Computed values

- D022 VPd3 (I4/mmm), +2% equibiaxial strain in (001): vdW-DF2 lowest optical phonon at the zone centre (negative if imaginary) 104.4 cm⁻¹
- LaBiO2Te (I4mm): LDA lowest optical phonon at the zone centre (negative if imaginary) 61.87 cm⁻¹
- TiNH (F-43m): r²SCAN (remark: doubtful) lowest optical phonon at the zone centre (negative if imaginary) 63.11 cm⁻¹
- bismuth tin oxide (C2/m): GGA-PBEsol lowest optical phonon at the zone centre (negative if imaginary) 53.97 cm⁻¹, mean electronic relative permittivity 5.016, long-wavelength refractive index (mean over directions) 2.240
- ordered InAs0.25Sb0.75 (Pmm2), -2% equibiaxial strain in (001): r²SCAN lowest optical phonon at the zone centre (negative if imaginary) 37.55 cm⁻¹
- BaPtAu4 (Cmmm), at 2 GPa: SevenNet-0 (machine-learned potential) lowest optical phonon at the zone centre (negative if imaginary) 23.25 cm⁻¹
- HfPtS2Se2 (C2/m): rVV10 lowest optical phonon at the zone centre (negative if imaginary) -69.93 cm⁻¹
- Rb2K3AgO2Te (Pmm2), (100)-plane biaxial strain: +3%, cell clamped out of plane: r²SCAN lowest optical phonon at the zone centre (negative if imaginary) 47.00 cm⁻¹, mean electronic relative permittivity 3.170, long-wavelength refractive index (mean over directions) 1.780
- MgZrIrCo (F-43m), +3% equibiaxial strain in (110): HSE12 lowest optical phonon at the zone centre (negative if imaginary) 168.2 cm⁻¹
- SrCaAu2Zn (Imm2), +1% uniaxial strain along [001]: GGA-PBEsol lowest optical phonon at the zone centre (negative if imaginary) 56.63 cm⁻¹
- Cs3K2AgSb2 (R-3m), -4.5% equibiaxial strain in (0001): HSE lowest optical phonon at the zone centre (negative if imaginary) 41.82 cm⁻¹
- Ga3NP2 (P63mc): r²SCAN lowest optical phonon at the zone centre (negative if imaginary) 52.29 cm⁻¹